{"compound": "CdI2-type SiS2", "space_group": "P-3m1", "method": "HSE06", "calculated least direct gap [eV]": 2.82}